At the RPBE + transition-state theory with a kT/h prefactor level, a C dangling bond (backed by three Si) near the interface of SiO2 on 4H-SiC(11-20) (0.8 Å into the 4H-SiC from interface 2, total charge 0, reaction: C• + H2 → C-H + H) (remark: one path at one site in one model; the same calculation in HSE06 missed its lab check) shows a log10(kf/s⁻¹) with zero-point energy correction at 125 °C of 2.6, a log10(kf/s⁻¹) with zero-point energy correction at 400 °C of 7.0, a base-10 logarithm of the reverse rate constant (s⁻¹) including zero-point energy at 125 °C of 7.1 and a base-10 logarithm of the reverse rate constant (s⁻¹) including zero-point energy at 400 °C of 9.7.
At the r2SCAN+rVV10 level, wurtzite Al0.83Sc0.17N with Gd on 2.08% of the cation sites (stress-free, one quasi-random Al39Sc8GdN48 cell, single domain) (remark: not checked against measurements) shows a 33 component of the piezoelectric stress tensor e of 1.93 C m⁻², a 31 component of the piezoelectric stress tensor e of -0.67 C m⁻², a 15 component of the piezoelectric stress tensor e of -0.32 C m⁻² and an effective piezoelectric stress coefficient e31,f of a clamped film of -1.53 C m⁻².
At the DD-PBE0 on HSE06 geometries level, interstitial Zn in diamond cubic Si in Fd-3m (charge +1, spin 1/2, about Td symmetry, nucleus: Si with 4 Si at 2.36 to 2.42 Å and 1 Zn at 2.47 Å, 2.47 Å from the atom with the most spin, mean of 4 alike) (remark: probably depends on the cell's size; the isotropic part lacks core polarization) shows an isotropic hyperfine interaction with the ²⁹Si nucleus of -51.2 MHz and an anisotropic ²⁹Si hyperfine constant b (A∥ = a + 2b) of 0.65 MHz.
At the PBEsol ΔSCF on r2SCAN geometries level, the Sn_B defect in cubic BAs in F-43m (charge +1, atom: B with 4 As at 2.05 to 2.08 Å, 3.5 Å from the defect) (remark: such values missed their lab check, which had only other elements) shows an EB(B 1s) − EB(B 1s, perfect crystal) of 0.44 eV.
According to r2SCAN+rVV10, the band of the antisymmetric Hf-O stretch of O bonded to three Hf (mixed with the bend of OH bonded to three Hf; skeletal bend at Hf bonded to three Cl and three O; the 2nd highest in wavenumber of 3 such; one mode per cell) at the reacting site after the step O-H* + HfCl4 → O-HfCl3* + HCl on hydroxylated monoclinic HfO2(001), with 7.6 bridging OH per nm² (1.1 nm² cell) (remark: such values missed their lab check in r2SCAN+rVV10; the product may have lower forms; less sure, as it couples to atoms that were held) has a ν̃_harm of 594 cm-1.
According to r²SCAN, O interstitial in amorphous InGaZnO4 (cooling rate 3 K/ps) (at a site where it rests at charge 0 as a peroxide ion, with O bonded to Ga at 2.06 Å, In at 2.37 Å, In at 2.44 Å, and O bonded to Ga at 1.86 Å, In at 2.44 Å, Fermi level at the conduction band minimum, against ½O2) (remark: a learned potential made the glass; not checked against measurements, and a related check on crystals missed; one site in one model; includes a lasting rearrangement of the glass) has a formation energy in charge state 0 of 0.64 eV.
At the PBE0-D3(BJ)//ωB97X-D3(BJ) level, the gas-phase ion-pair formation e⁻ + AlCl(NH3) → Al(NH3)⁺ + Cl⁻ + e⁻ (remark: not checked against measurements) shows a 0 K thermochemical limit for the reaction of 6.58 eV.
At the LC-ωPBE-D3(BJ)/SMD//B3LYP-D4 level, the aqueous In(OH)2(H2O)-AsH2 + H2SO4 reaction (In–As cleavage, InAs cluster model) (3 extra explicit H2O, [preassociated etchant] = 1 M, via initial coordination of the entering group to the metal) (remark: this method missed its lab check; the change with temperature is unreliable; the metal has fewer neighbors than in many solids, so may react far more easily than its film; the metal may hold too few waters; ωB97M-V's barriers on metals are below measured ones) shows a base-10 logarithm of the per-bond Eyring rate in s⁻¹ at 80 °C and a pre-associated etchant concentration of 1 mol L⁻¹ of 1.6 and a base-10 logarithm of the per-bond Eyring rate in s⁻¹ at 160 °C and a pre-associated etchant concentration of 1 mol L⁻¹ of 3.6.
According to r2SCAN+rVV10, Co on Ag(110) in pseudomorphic registry (2 monolayers) (remark: two layers have merged into one denser, buckled layer) has an electron work function of 4.56 eV, a nearest-neighbor distance from the first layer to substrate Ag of 2.71 angstrom, a q_Bader per atom (first layer) of 0.05 e, a size of the outermost atomic layer's Hirshfeld spin moment, per atom of 2.06 μ_B and a surface-layer d-band centre with respect to the Fermi level of -1.68 eV.
At the HSE06 on r2SCAN+rVV10 geometries level, the P21/c monoclinic phase of ZrO2 with Ca dopants at 3.12% of cation sites and charge-neutralizing O vacancies at 1.56% of sites (in-plane cell vectors of the polar phase's (001) plane scaled by -3% biaxial strain, own orientation of lowest energy, one special quasi-random Zr31CaO63 cell) (remark: not checked against measurements) shows a relative energy with respect to the ferroelectric Pca2_1 film of -39.4 meV per formula unit.
At the ωB97M(2) with measured sublimation enthalpies and rev-vdW-DF2's formation energy of the solid level, the reaction 1/2 [NiCl2]2(g) + 6 SiH3Cl(g) → NiSi2(s) + 4 SiCl2(g) + 9 H2(g) (remark: the same calculation in ωB97M-V missed its lab check) shows a ΔH_rxn(298 K) of 2.54 eV.
At the optB88-vdW//rev-vdW-DF2 level, the reaction Mo((CH3)3CN)2Cl2* + Zn(C2H5)* → Mo((CH3)3CN)2Cl* + Zn(C2H5)Cl* on Mo(110) (remark: the same calculation in rev-vdW-DF2 missed its lab check; the barrier may be far too high, as the path may not begin at the reactant's lowest pose; only an estimate, as no saddle converged; a reactant or product has no intact minimum) shows an activation barrier from reactants adsorbed at infinite separation of 0.79 eV.
At the r2SCAN+rVV10 level, the reaction B-C + H2 → B-H + H-C of one molecule with one B-C bond in H-containing amorphous SiBCN (8 at.% H, simulated as Si28B24N54C8H10) (at one 1.64 Å bond picked for a low transition state, with the attacked B bonded to 1 N and 2 C, and the leaving C to 2 B and 2 Si at angles of 91°, 117° and 121° to the bond, in the product) (remark: the glass is a bond-switching model) shows a B(attacked)–C(leaving) distance of 2.87 angstrom, a distance between the attacked B and the attacking H of the molecule of 1.20 angstrom, a r(attacking H···transferred H) of 2.09 angstrom and a distance between the leaving-group carbon and the transferring hydrogen of 1.10 angstrom.
At the r²SCAN level, an O atom (bonded to 3 In and 1 Zn; 3.91 Å from the defect) at interstitial H (charge -1; as a hydroxyl; nearest metals Zn at 2.3 Å, Zn at 2.3 Å, In at 2.5 Å, Zn at 2.6 Å and Zn at 2.6 Å) in a-In-Zn-O (cation ratio In:Zn = 1:5) (remark: such values missed their lab check; a learned potential made the glass; it may ionize in a larger cell; metals trap two of the electrons, and in HSE06 such forms are almost never as stable as charge +1; includes a lasting rearrangement of the glass) shows a ¹⁷O quadrupole coupling constant (C_Q) of 3.42 MHz and an EFG tensor asymmetry of 0.60.
At the r2SCAN+rVV10//rev-vdW-DF2 level, solid In(Me)3 (molecular crystal, space group R3) (remark: the same calculation in rev-vdW-DF2 missed its lab check on differences between like compounds) shows a sublimation energy excluding zero-point and thermal contributions of 78.6 kJ mol⁻¹ and a latent heat of sublimation at 298 K of 70.7 kJ mol⁻¹.
At the r2SCAN-D4//ωB97X-D3(BJ) level, the gas-phase dissociation SiH3I → SiH2I + H (remark: not checked against measurements) shows a ΔE_diss(0 K) of 3.60 eV.